hybrid DFT (HSE06) predicts that tetragonal Ag4MnTe4 (I-42m) has a computed bandgap of 0.00 eV.
DFT (r2SCAN) predicts that trigonal YPd3In2 (P-3m1) has a cell volume per atom of 18.7 Å^3/atom.
DFT (r2SCAN) predicts that BaCaGe4 (Immm) has a real part ε1 of the complex permittivity for 633 nm light of 2.5 and an imaginary dielectric function ε2(633 nm) of 8.6.
DFT (r2SCAN) predicts that hexagonal barium gallate (P6_322) has a non-SOC r2SCAN band gap of 3.72 eV.
DFT (r2SCAN) predicts that triclinic La6CrSn2S14 (P1) has an elastic constant C24 of -0.9 GPa, an elastic constant C25 of 4.3 GPa, an elastic constant C26 of -1.6 GPa, an elastic constant C34 of 0.7 GPa, an elastic constant C35 of -0.9 GPa and an elastic constant C36 of 0.6 GPa.
r2SCAN+U predicts that monoclinic VSF3 (P2_1/c) has an average on-site plus induced spin moment μs per V of 2 μB.
DFT (r2SCAN) gives hexagonal SrLaPt2P2 (P6_3/mmc) a Bader partial charge averaged over Sr sites of 1.45 e, a Bader partial charge averaged over La sites of 1.72 e, a Bader partial charge averaged over Pt sites of -0.90 e and a Bader partial charge averaged over P sites of -0.69 e.
DFT (r2SCAN) gives monoclinic Y2Te4O11 (C2/c) a K0 of 62 GPa.
DFT (r2SCAN) gives cubic Rb2NaInF6 (Fm-3m) a 2p-projected electron count per F site in the occupied bands of 5.7 and a normalized first moment of the occupied F 2p projected density of states about the VBM of -0.74 eV.
r2SCAN+rVV10 shifted to the HSE06 gap gives rhombohedral Hg3In2S6 (R3) a long-wavelength limit of the optical refractive index n∞ of 2.55, an electronic dielectric constant of 6.50, a n(589 nm) of 2.75, a long-wavelength Δn of 0.065, an optical birefringence at 589 nm of 0.188 and a direct optical absorption onset E_onset at 1 μm⁻¹ of 1.54 eV.
DFT (r2SCAN) predicts that Ni3Ga2Al (P4/mmm) has an elastic shear modulus of 61.7 GPa, an E of 166 GPa, a transverse contraction ratio of 0.34, a density of 8.00 g/cm^3, a bulk modulus (K) of 178 GPa and a universal anisotropic index of 3.2.
r2SCAN+rVV10 gives rhombohedral CaZnAsCl (R-3m) a mh* (ab plane) of 0.48 m_0.
r2SCAN+rVV10 gives AgCmTe2 (P-421m) a total magnetization of 0.00 μB per formula unit.
r2SCAN+rVV10 gives cubic AuBi2 (Pa-3) a density of states at the Fermi energy including spin-orbit interaction of 0.60 per eV per atom.
DFT (r2SCAN) gives orthorhombic La2NiCuZn4 (Amm2) a principal component of the electric field gradient at the nickel site of 9.84 ×10²¹ V/m², an EFG asymmetry parameter η at the Ni site of 0.20, a Ni NQCC (absolute value) of 38.5 MHz, a highest pure quadrupole resonance frequency of nickel of 19.4 MHz, a principal component of the electric field gradient at the copper site of 8.67 ×10²¹ V/m² and an EFG asymmetry parameter η at the Cu site of 0.06.
DFT (r2SCAN) predicts that orthorhombic SrPtGa3 (Cmcm) has a hyperbolic bandwidth of 0.00 eV and an interband ε2 averaged over 800–2500 nm of 41.
DFT (r2SCAN) gives monoclinic Mg7In3 (C2/m) an elastic constant C11 of 76.3 GPa, an elastic constant C12 of 28.8 GPa, an elastic constant C13 of 31.5 GPa, an elastic constant C22 of 74.9 GPa, an elastic constant C23 of 30.0 GPa and an elastic constant C33 of 74.3 GPa.
DFT (r2SCAN) predicts that Hf2ZrZn (P4mm) has a K0 of 109 GPa.
DFT (r2SCAN) predicts that tetragonal TiVMo6 (P4/mmm) has an imaginary part of the interband dielectric function at 3 eV of 22 and an imaginary part of the interband dielectric function at 5 eV of 17.
DFT (r2SCAN) predicts that trigonal dihafnium nitride (P-3m1) has a Bader partial charge averaged over N sites of -1.97 e.
r2SCAN+rVV10 gives orthorhombic K3WO(SH)S3 (Pmn2_1) a cohesive energy with SOC of 4.13 eV per atom.
DFT (r2SCAN) predicts that orthorhombic Y2Pt5Ga4 (Fmmm) has an absorption cross section per unit volume of a small sphere in water from 400 to 700 nm of 20 μm²/μm³ and an absorption cross section per unit volume of a small sphere in water from 700 to 1350 nm of 5.5 μm²/μm³.
DFT (r2SCAN) gives triclinic CsC4O3N2H4I (P-1) a nearest-neighbour N–H distance of 1.03 angstrom, a nearest-neighbour C–H distance of 1.09 angstrom, a nearest-neighbour C–O distance of 1.22 angstrom, a nearest-neighbour H–I distance of 2.56 angstrom and a nearest-neighbour Cs–O distance of 3.13 angstrom.
DFT (r2SCAN) predicts that cubic TaRuSb (F-43m) has a Bader partial charge averaged over Ta sites of 1.33 e, a Bader partial charge averaged over Ru sites of -1.21 e and a Bader partial charge averaged over Sb sites of -0.12 e.
DFT (r2SCAN) gives tetragonal NaTlHgF6 (P4_2nm) a cell volume per atom of 15.7 Å^3/atom.
r2SCAN shifted to the HSE06 gap gives KPu(PO4)2 (C2/m) an index of refraction at 589 nm along a principal axis tilted 45° from a of 1.98, an index of refraction at 589 nm along a principal axis tilted 50° from a of 2.04 and a RI at 589 nm (vibration direction 33° from b) of 2.19.
r2SCAN+rVV10 predicts that monoclinic C11H11N3O6S (Cc) has an energy above hull (E_hull) of 305 meV per atom, an energy of cohesion of 4.85 eV per atom and a density of 1.64 g/cm^3.
DFT (r2SCAN) predicts that ZrTiIr (Imma) has a cell volume per atom of 17.5 Å^3/atom.
hybrid DFT (HSE06) predicts that Co2Se3S (C2/m) has a computed bandgap of 0.00 eV.
DFT (r2SCAN) predicts that CuRhF6 (R-3) has an elastic constant C11 of 91.5 GPa, an elastic constant C12 of 12.8 GPa, an elastic constant C13 of 47.4 GPa, an elastic constant C33 of 124 GPa, an elastic constant C44 of 57.4 GPa and an elastic constant C14 of -23.5 GPa.
DFT (r2SCAN) predicts that hexagonal TaWIr6 (P-6m2) (remark: metallic, and in good metals electrons carry most of the heat) has an electronic thermal conductivity LσT at 300 K (Wiedemann–Franz) of 50 W/m-K, a K/G of 1.75, a longitudinal sound velocity of 5.47 km/s, a shear wave velocity of 3.12 km/s, an average sound velocity of 3.47 km/s, a T_Debye of 422 K and a glass limit of κ_lat of 1.1 W/m-K.
DFT (r2SCAN) gives YPd4Au (F-43m) an elastic shear modulus of 56.2 GPa, an E of 150 GPa, a transverse contraction ratio of 0.33, a density of 11.3 g/cm^3, a bulk modulus (K) of 149 GPa and a universal anisotropic index of 0.11.